PbSiCSn, two-dimensional structure / r²SCAN / density of states within about 0.2 eV of the Fermi level 0.238 states/eV per atom
LiNbO3 (LN) in Cmcm / SCAN / energy relative to the R3c structure 166.2 meV/atom
La2MgTl in Fm-3m / SCAN / volume 30.8 Å³/atom
IrPt3Ge4 in Pm / MS2 / density of states within about 0.2 eV of the Fermi level 0.276 states/eV per atom
AuAg4 in R-3m / PBEsol / volume 16.7 Å³/atom
V6PN2 in P-31m / PBEsol / lattice constant a 5.147 Å / lattice constant c 4.559 Å / density 5.789 g/cm³ / mean distance to the nearest neighbour 2.007 Å / shortest distance from N to its first shell of neighbours 1.979 Å / longest distance from N to its first shell of neighbours 1.979 Å
CdZn3Se4 in Pmm2, +2.4% biaxial strain in the (100) plane / PBE / lattice constant a 4.054 Å / lattice constant b 8.485 Å / lattice constant c 6.002 Å / density 5.022 g/cm³ / mean distance to the nearest neighbour 2.533 Å / shortest distance from Zn to its first shell of neighbours 2.505 Å
In4PAs3 in Amm2 / HSE06 (remark: doubtful: it includes the strain energy of another functional's geometry) / energy relative to the Pmm2 order 1.453 meV/atom